Calculated properties

formula & space group & functional & result & experimental value \\
\hline
RhPd2Zn5 & I4/mmm, #139 & r2SCAN & K_0 152 GPa & - \\
CuNiF2 & R-3m, #166 & r²SCAN+U+rVV10 & shear modulus of elasticity 11.3 GPa; Young modulus 30.5 GPa; lateral contraction ratio ν 0.35; mass per unit volume 4.80 g/cm³; bulk modulus 26.1 GPa; Ranganathan–Ostoja-Starzewski anisotropy index 16 & - \\
CaRh2In3 & Cmcm & r2SCAN & principal EFG component V_zz at the Ca site -4.08 ×10²¹ V/m²; EFG asymmetry parameter η at the Ca site 0.33; Ca quadrupolar coupling constant C_Q (absolute value) 4.02 MHz; highest-frequency Ca NQR line 0.853 MHz; principal EFG component V_zz at the Rh site -5.85 ×10²¹ V/m²; EFG asymmetry parameter η at the Rh site 0.28 & - \\
KLuPo2 & P63/mmc, #194 & r²SCAN+rVV10 & energy separation between the two highest valence bands 0.00 eV & - \\
AlPO4 & C2, #5 & r2SCAN & rate of change of the band gap with pressure 93.2 meV/GPa; theoretical band gap volume deformation potential -0.99 eV; theoretical volume deformation potential of the minimum direct band gap -0.91 eV; bulk modulus 10.6 GPa & AlPO4 (berlinite, P3121): bulk modulus = 36 GPa (single crystal, isothermal, K' assumed 4, diamond anvil cell XRD) \\
Tl2PbNb2O7 & C2/m, #12 & r²SCAN+rVV10 shifted to the HSE06 gap & real part of the refractive index at 589 nm with the electric field 39° off the a axis 2.48; real part of the refractive index for E ∥ b at 589 nm 2.55; n(589 nm) at 28° from c 2.66 & - \\
Ni21Si2B6 & Fm-3m, #225 & r2SCAN & average Bader volume per Ni atom 10.0 Å^3; average Bader volume per Si atom 11.6 Å^3; average Bader volume per B atom 7.1 Å^3 & - \\
SrPd2Au10 & Fmmm, #69 & r2SCAN & density of states at the Fermi level 0.29 per eV per atom & - \\
Sr3Al11 & Immm, #71 & r2SCAN & resistivity–mean free path product along the worst axis 23.6 ×10⁻¹⁶ Ω m² & - \\
LaAg8Te6 & R-3, #148 & r²SCAN+rVV10 & average partial charge on silver by Bader partitioning 0.12 e; average partial charge on lanthanum by Bader partitioning 1.66 e; average partial charge on tellurium by Bader partitioning -0.44 e & - \\
A15 Mo3Sn & Pm-3n, #223 & r2SCAN & real dielectric function ε_1(633 nm) 9.8; dielectric loss factor ε″ at 633 nm wavelength 33 & - \\
Ni3GeSe2S2 & C2, #5 & r2SCAN & theoretical lowest direct bandgap 0.12 eV & - \\